First-principles data

- Cl-terminated Si(001)-(2×1) under −1.5% in-plane strain, reaction SiH4(g) + Cl* → H* + SiH3Cl(g) (exchange with a surface group; the two bonds swap partners) at a surface Si atom, surface supercell of 2.29 nm²: r2SCAN+rVV10 bond distance of the new H-Si bond in the product state 1.49 Å